DFT results

Compound; Method; Remark; Dens. [g/cm^3]
non-crystalline Si0.73Al0.27O0.37N; r²SCAN+rVV10; a learned potential made the glass; 3.03
amorphous Ga32Sn30Zn21Zr17 oxide; r²SCAN+rVV10; a learned potential made the glass; 5.77